| Compound | Symmetry | Case | measured | Method | Computed lowest direct band-gap energy E_dir [eV] |
|---|---|---|---|---|---|
| ordered In0.5Al0.5P | P-4m2, #115 | +3% (100) biaxial strain, out-of-plane dimension fixed | In0.5Al0.5P (alloy, F-43m): smallest direct gap 2.61 eV (film, 6e+17 carriers per cm³, p-type cladding layer in laser structure, photoreflectance) | HSE | 1.867 |
| hexagonal chromium disilicide | - | - | smallest direct gap 0.67 eV (optical absorption) | revM11 | 6.305 |